Calculated properties

clean W(110) surface versus an a-SiO2 surface with 4.1 OH groups per nm², initial uptake of trichloro(cyclopentadienyl)hafnium after the inhibitor aniline (100 Pa; a full layer wherever it stays), precursor gas at 10 Pa | transition-state theory on optB88-vdW//r2SCAN+rVV10 (no better than guessing on published processes) (remark: r2SCAN+rVV10 missed its lab check on sticking probabilities; first steps on ideal surfaces, not a film's selectivity; one patch of a glass that a learned potential made; the limits are for a further step that takes 1 s or no time; the slab has a lower form; this approach missed its lab check on selectivity; uptake on SiO2 may be too low; uptake on W(110) may be too high) | lower bound on the base-10 logarithm of the uptake rate on W(110) relative to SiO2 at 150 °C -2.6 | lower bound on the base-10 logarithm of the uptake rate on W(110) relative to SiO2 at 250 °C -2.3 | lower bound on the base-10 logarithm of the uptake rate on W(110) relative to SiO2 at 350 °C -1.8 | upper limit of log10 of the uptake rate on W(110) over that on SiO2 at 150 °C 0.2 | upper limit of log10 of the uptake rate on W(110) over that on SiO2 at 250 °C 0.9 | upper limit of log10 of the uptake rate on W(110) over that on SiO2 at 350 °C 1.5